At the a dielectric-dependent hybrid + spin-orbit coupling level, the SrHf0.5Ti0.5O3/LaScO3 heterojunction, pseudomorphic on SrHf0.5Ti0.5O3(001) shows a valence band discontinuity ΔEv (positive if higher in SrHf0.5Ti0.5O3) of -0.192 eV, a calculated bandgap of SrHf0.5Ti0.5O3 of 4.73 eV and a calculated bandgap of LaScO3 of 6.20 eV. At the HSE06 + spin-orbit coupling level, the In0.0625Al0.25Ga0.6875N/AlGaN (Al content 18.75%) heterojunction, pseudomorphic on GaN(0001) (remark: this method failed a lab check: barrier for holes) shows a valence band discontinuity ΔEv (positive if higher in In0.0625Al0.25Ga0.6875N) of 3.09e-05 eV. At the a dielectric-dependent hybrid + spin-orbit coupling level, the β-(Al0.125Ga0.875)2O3/β-Ga2O3 heterojunction, pseudomorphic on β-Al0.75In0.5Ga0.75O3(010) (remark: this method failed a lab check: barrier for holes) shows a valence band discontinuity ΔEv (positive if higher in β-(Al0.125Ga0.875)2O3) of 0.0324 eV. At the a dielectric-dependent hybrid + spin-orbit coupling level, the LaAlO3/LaAl0.75Y0.25O3 heterojunction, pseudomorphic on LaAlO3(001) shows a valence band discontinuity ΔEv (positive if higher in LaAlO3) of -0.242 eV, a calculated bandgap of LaAlO3 of 5.68 eV and a calculated bandgap of LaAl0.75Y0.25O3 of 5.79 eV. At the HSE06 + spin-orbit coupling level, the Ge/AlGaAs (Al content 56.25%) heterojunction, pseudomorphic on Al0.5625Ga0.4375As(110) shows a valence band discontinuity ΔEv (positive if higher in Ge) of 0.961 eV, a calculated bandgap of Ge of 0.689 eV and a calculated bandgap of Al0.5625Ga0.4375As of 1.96 eV. According to HSE06 + spin-orbit coupling, the In0.1875Al0.25Ga0.5625As0.3125Sb0.6875/In0.1875Al0.5Ga0.3125As0.3125Sb0.6875 heterojunction, pseudomorphic on GaAs0.25Sb0.75(001) has a valence band discontinuity ΔEv (positive if higher in In0.1875Al0.25Ga0.5625As0.3125Sb0.6875) of 0.134 eV and a calculated bandgap of In0.1875Al0.25Ga0.5625As0.3125Sb0.6875 of 0.755 eV. According to HSE06 + spin-orbit coupling, Hg0.125Zn0.8125Mg0.0625Te/Al0.625Ga0.375Sb on GaSb(110) has a valence band discontinuity ΔEv (positive if higher in Hg0.125Zn0.8125Mg0.0625Te) of -0.454 eV, a calculated bandgap of Hg0.125Zn0.8125Mg0.0625Te of 1.62 eV and a calculated bandgap of Al0.625Ga0.375Sb of 1.26 eV. At the HSE06 + spin-orbit coupling level, GaN/Al0.125Ga0.875N on AlN(0001) (remark: this method failed a lab check: barrier for holes) shows a valence band discontinuity ΔEv (positive if higher in GaN) of 0.114 eV.